ordered Sn0.25Ge0.75 in C2, no. 5 by BEEF-vdW (remark: doubtful: it includes the strain energy of another functional's geometry) → ΔHf 0.05 eV per atom
AuC2Rb in P4/mmm, no. 123, (110) surface plane, 12.6 Å thick film by HSE06 hybrid DFT → ionisation energy 5.36 eV
Al2Mg3Se6 in R3, no. 146, neutral V_Se defect (site 1 of 4), 33-atom cell, chemical potentials of the pure elements by PET-OMat-S (machine-learned potential) → defect formation enthalpy ΔHf 3.61 eV
Ta5Ni4P4 in P-1, neutral Ta vacancy (11-fold site), 26-atom cell by r2SCAN meta-GGA → mean outward NN displacement Δr around the defect -0.026 Å, displacement d_max of the most displaced host atom 0.103 Å
C6K2N6Pt in P-31m, no. 162, Ga_C defect, sublattice concentration 1/18 by GGA-PBEsol → total magnetic moment per cell 1 μB, maximum local spin moment 0.641 μB
Cd4Se2Te5Zn3 in R3m, no. 160 by r2SCAN meta-GGA → cell parameter a 4.410 Å, cell parameter along the c axis 76.02 Å
In5Sn6 in C2/m, no. 12 by GGA-PBEsol → atomic volume 26.9 Å3/atom
Co2GaY2 in P4/mbm, no. 127, neutral Ga_Co defect, 30-atom cell, chemical potentials of the pure elements by BEEF-vdW (remark: doubtful: it includes the strain energy of another functional's geometry) → defect formation enthalpy ΔHf -0.59 eV
Al4HfNi2Y in Amm2, no. 38, (010) surface plane, 10.1 Å thick film by r2SCAN meta-GGA → E_vac − EF 4.20 eV
Zr8Zn4In3Ga in Immm by r2SCAN meta-GGA (remark: doubtful: it includes the strain energy of another functional's geometry) → alloy formation enthalpy from the I4/mmm parent compounds Zr2ZnIn and Zr2ZnGa 2.455 meV/atom
La6RhSb2 in P31m, Pb substituting for Sb, 1 in 6 by r2SCAN meta-GGA → average DOS within approximately ±0.4 eV of the Fermi level 1.124 states/eV per atom
AgHfZr4 in P4/mmm, no. 123, (110) surface plane, 4.4 Å thick film by GGA-PBEsol → E_vac − EF 3.96 eV
AgF6FeK in C2, no. 5 by GGA-PBEsol → atomic volume 16.8 Å3/atom
YAsS in Pnma by r2SCAN meta-GGA → atomic volume 20.9 Å3/atom
La2Pd6B in P-3m1, (0001) surface, 15.9 Å film by GAM (remark: doubtful: it includes the strain energy of another functional's geometry) → surface energy per unit area 0.75 J m⁻²
Ag2F7K3 in Ccce, no. 68, Cu_Ag defect, sublattice concentration 1/4 by GGA-PBEsol (remark: doubtful) → substitutional energy -1.41 eV